DFT results

When Y$_3$AlO$_6$ (Pnnm) is calculated with DFT-r2SCAN, the crystallographic density D$_x$ is 5.64 g/cc, the energy above the convex hull of competing phases is 129 meV/atom and the E$_{coh}$ per atom is 6.93 eV atom⁻¹.
We ran DFT-r2SCAN on Ag$_2$GeS$_3$ (P2$_1$/c) and found that its crystallographic density D$_x$ is 4.79 g/cc, its energy above the convex hull of competing phases is 11 meV/atom and its E$_{coh}$ per atom is 3.37 eV atom⁻¹. Experimentally, Ag2GeS3 (orthorhombic, Cmc21) has a density of 4.82 g/cm³ (experimental).
When Hf$_4$Cd$_2$O (C2/m) is calculated with DFT-r2SCAN, the crystallographic density D$_x$ is 12.18 g/cc, the energy above the convex hull of competing phases is 118 meV/atom, the E$_{coh}$ per atom is 5.16 eV atom⁻¹ and the DOS at the Fermi level is 0.68 per eV per atom.
We ran DFT-r2SCAN on MgMn2 (P63/mmc) and found that its crystallographic density D$_x$ is 4.40 g/cc, its energy above the convex hull of competing phases is 42 meV/atom, its E$_{coh}$ per atom is 2.69 eV atom⁻¹ and its DOS at the Fermi level is 0.55 per eV per atom.
We ran DFT-r2SCAN on Ba$_2$La$_2$Cu$_2$Ti$_2$O$_{11}$ (P4/mmm) and found that its crystallographic density D$_x$ is 6.44 g/cc, its energy above the convex hull of competing phases is -18 meV/atom and its E$_{coh}$ per atom is 6.13 eV atom⁻¹.
We ran r²SCAN+rVV10 on InSb$_3$Te$_6$ (P2$_1$/m) and found that its crystallographic density D$_x$ is 6.06 g/cc, its energy above the convex hull of competing phases is 72 meV/atom and its E$_{coh}$ per atom is 2.73 eV atom⁻¹.
When Sr2Pd4Sn3 (Cmce) is calculated with DFT-r2SCAN, the crystallographic density D$_x$ is 8.05 g/cc, the energy above the convex hull of competing phases is 31 meV/atom, the E$_{coh}$ per atom is 4.02 eV atom⁻¹ and the DOS at the Fermi level is 0.43 per eV per atom.
When Sr2SnBi2 (Cmc21) is calculated with DFT (LDA), the crystallographic density D$_x$ is 7.00 g/cc, the energy above the convex hull of competing phases is 74 meV/atom and the DOS at the Fermi level is 0.04 per eV per atom.
When CaGe$_2$O$_3$ (Pnma) is calculated with DFT-r2SCAN, the crystallographic density D$_x$ is 4.27 g/cc, the energy above the convex hull of competing phases is 302 meV/atom and the E$_{coh}$ per atom is 4.85 eV atom⁻¹.
When TlY5Te5 (Cm) is calculated with DFT-r2SCAN, the crystallographic density D$_x$ is 6.04 g/cc, the energy above the convex hull of competing phases is 20 meV/atom, the E$_{coh}$ per atom is 4.54 eV atom⁻¹ and the DOS at the Fermi level is 0.23 per eV per atom.
When TiVC$_2$ (R$\bar{3}$m) is calculated with DFT-r2SCAN, the crystallographic density D$_x$ is 5.39 g/cc, the energy above the convex hull of competing phases is 25 meV/atom, the E$_{coh}$ per atom is 6.91 eV atom⁻¹ and the DOS at the Fermi level is 0.40 per eV per atom.
When Mn$_3$Se$_2$S$_4$ (P3m1) is calculated with DFT-r2SCAN, the crystallographic density D$_x$ is 4.07 g/cc, the energy above the convex hull of competing phases is 18 meV/atom, the E$_{coh}$ per atom is 3.69 eV atom⁻¹ and the DOS at the Fermi level is 0.08 per eV per atom.
When BaCdBi2 (I4/mmm) is calculated with r²SCAN+rVV10, the crystallographic density D$_x$ is 8.29 g/cc, the energy above the convex hull of competing phases is -16 meV/atom, the E$_{coh}$ per atom is 2.83 eV atom⁻¹ and the DOS at the Fermi level is 0.16 per eV per atom. In the lab, it shows a density of 8.27 g/cm³ (SrZnBi2 type, single crystal, X-ray density, X-ray diffraction).
We ran DFT-r2SCAN on Li$_2$CdAl (Pmma) and found that its crystallographic density D$_x$ is 3.74 g/cc, its energy above the convex hull of competing phases is -5 meV/atom, its E$_{coh}$ per atom is 2.20 eV atom⁻¹ and its DOS at the Fermi level is 0.22 per eV per atom.
We ran r²SCAN+U on CaMo$_2$O$_4$ (Fd$\bar{3}$m) and found that its crystallographic density D$_x$ is 5.15 g/cc and its energy above the convex hull of competing phases is 34 meV/atom.
When Y4GeTe3 (Cmmm) is calculated with DFT-r2SCAN, the crystallographic density D$_x$ is 5.89 g/cc, the energy above the convex hull of competing phases is 4 meV/atom, the E$_{coh}$ per atom is 4.92 eV atom⁻¹ and the DOS at the Fermi level is 0.38 per eV per atom.